First-principles data

r2SCAN run on KZn2BO3Br2 (space group R32) finished: formation energy = -1.96 eV/atom
WC run on BaP (space group P-6m2) (remark: doubtful: it includes the strain energy of another functional's geometry) finished: formation energy = -0.97 eV/atom
r2SCAN run on CuZn2Al (space group Pmmn, No. 59) finished: formation energy = -0.06 eV/atom
GAM run on HgZn3STe3 (space group P3m1, No. 156) finished: formation energy = -0.25 eV/atom
HSE06 run on NbWMo (space group P3m1) finished: formation energy = -0.08 eV/atom
PET-OMat-S (machine-learned potential) run on Mg2ScAu (space group P4mm, No. 99) finished: formation energy = -0.41 eV/atom
optB86b-vdW run on ordered MgGe0.5Sn0.5 (space group I4/mmm, No. 139) finished: formation energy = -0.13 eV/atom
BEEF-vdW run on LaAg2Pt3 (space group Cmmm, No. 65) finished: formation energy = -0.54 eV/atom